DFT results

[PET-OMat-S (machine-learned potential)] FeGeAl (space group #107): Voigt–Reuss–Hill shear modulus = 71.83 GPa, Hill Young's modulus E_H = 182.1 GPa, stiffness matrix element C11 = 192.8 GPa, stiffness matrix element C12 = 118.6 GPa, stiffness matrix element C13 = 93.23 GPa, stiffness matrix element C33 = 183.8 GPa
[PET-OMat-S (machine-learned potential)] Al2STe2 (space group #44): bulk modulus B_0 = 19 GPa
[optB88-vdW] GeSe2 (space group Pa-3) (remark: doubtful: it includes the strain energy of another functional's geometry): ΔE_f = -0.11 eV/atom [measured: GeSe2 (phase not stated): formation enthalpy -93.2 kJ/mol (298.15 K)]
[DFT (r2SCAN)] Ir2PbB2 (space group I4/mmm): ΔE_f = 0.02 eV/atom
[DFT (r2SCAN)] Hf4Co2NiPt (space group Pm), at 20 GPa: longest Ni bond length in the first coordination shell = 2.656 angstrom, ΔV/V_0 = -9.135 %
[SOGGA] MnRhTe (space group #216): electronic DOS in a window of about ±0.2 eV centered on the Fermi energy = 0.408 states/eV per atom, Fermi-surface average of v_F = 5.026 10⁵ m/s, degree of spin polarisation around E_F = 95.27 %, Voigt–Reuss–Hill shear modulus = 29.22 GPa, Hill Young's modulus E_H = 81.74 GPa, stiffness matrix element C11 = 163.8 GPa
[DFT-PBEsol] TiMnFe4 (space group #216): cell volume per atom = 11.9 Å³ per atom
[rigid-ion Morse (force field)] Mg2ZrTiO6 (space group #146), +1% biaxial strain in the (11-20) plane: cell volume per atom = 11.1 Å³ per atom
[DFT-PBEsol] Cd5OSe4 (space group #119) (remark: without LO-TO splitting): top zone-centre optical mode = 345 1/cm
[vdW-DF] Mg2AlO4 (space group I4/mmm): electronic DOS in a window of about ±0.2 eV centered on the Fermi energy = 0.592 states/eV per atom
[PBEsol+DMFT] Mn6FeInO2 (space group #225): largest lasting magnetic moment of any d shell in the paramagnetic regime = 3.678 μB, largest instantaneous d-shell magnetic moment = 3.813 μB
[HLE16] BaPbMnO4 (space group I4mm): magnetization M = 0.00 μB/atom
[DFT (r2SCAN)] Mo3Si5C8 (space group #156): ΔE_f = 0.09 eV/atom
[DFT (r2SCAN)] Sr3MgFe2O9 (space group #164), -4.5% biaxial strain in the (0001) plane (remark: doubtful): reciprocal of the direction-averaged inverse hole effective mass = 1.199 m0
[QSGW] 3R-YCuO2, +2.4% biaxial strain in the (10-10) plane: calculated direct gap E_g,dir = 5.707 eV
[PET-OMat-S (machine-learned potential)] Y4PdAl3 (space group Pmm2) (remark: without LO-TO splitting): top zone-centre optical mode = 321 1/cm
[DFT (LDA)] zirconium triselenide (ZrSe3) (space group #63), at 3 GPa: electronic DOS in a window of about ±0.2 eV centered on the Fermi energy = 0.103 states/eV per atom
[hybrid DFT (HSE06)] In2ZrCl6 (space group P-31m), at 6 GPa: calculated direct gap E_g,dir = 1.807 eV
[DFT-PBEsol] K2AcBiTe4 (space group #10): ΔE_f = -1.01 eV/atom
[DFT-PBEsol] Cu2SiSe3 (space group #8), Imm2 order: cell volume per atom = 20.4 Å³ per atom
[hybrid DFT (HSE06)] Ti2CoN2 (space group #139): calculated energy band gap = 0.00 eV
[DFT (r2SCAN)] Ga6AlN2Sb5 (space group #8): crystal density = 5.619 g cm⁻³, mean nearest-neighbor separation = 2.329 angstrom, a-axis length = 13.09 angstrom, unit cell dimension b = 4.075 angstrom, unit-cell parameter c = 12.04 angstrom, interaxial angle β in the conventional cell = 94.82 °
[HSE06+BSE] orthorhombic MgSiN2 (space group Pna21), -0.8% uniaxial strain along [001]: n at 589 nm including e–h interaction = 2.149
[hybrid DFT (HSE06)] LaSc3As4Se4 (space group #6), +2.25% biaxial strain in the (010) plane, other dimensions held: calculated energy band gap = 0.42 eV
[DFT (r2SCAN)] TaFeGa5 (space group P4/mmm), -2.25% biaxial strain in the (001) plane, other dimensions held: elastic strain energy = 15.47 meV per atom, average of the two in-plane principal stresses (tension taken as positive) = -7.583 GPa
[SevenNet-0 (machine-learned potential)] MoCu3S4 (space group #46) (remark: doubtful: it relaxed to a cell whose proportions differ from the given one's by over 8%): ω_max(Γ) of the simulation cell = 394.4 1/cm, ΔE vs. P-43m order = 208.0 meV per atom
[DFT-PBEsol] Co3Sn4 (space group #12), spins ferromagnetic: cell volume per atom = 17.2 Å³ per atom
[DFT-PBEsol] AuRhS2 (space group P63/mmc): Debye temperature from elastic constants = 255.8 K
[optB86b-vdW] FeCoB2 (space group #38), +1% biaxial strain in the (100) plane: magnetization M = 0.19 μB/atom
[PET-OMat-S (machine-learned potential)] MgScAl6 (space group #123): Voigt–Reuss–Hill shear modulus = 43.14 GPa, Hill Young's modulus E_H = 110.7 GPa, stiffness matrix element C11 = 138.1 GPa, stiffness matrix element C12 = 58.83 GPa, stiffness matrix element C13 = 59.52 GPa, stiffness matrix element C33 = 135.7 GPa
[PET-MAD-S 1.6 (machine-learned potential)] La3Cu2Cd4 (space group #12): bulk modulus B_0 = 57 GPa
[GFN1-xTB (tight binding)] Nb2MoReSe8 (space group #156) (remark: doubtful: it relaxed to a cell whose proportions differ from the given one's by over 8%): electronic DOS in a window of about ±0.4 eV centered on the Fermi energy = 0.734 states/eV per atom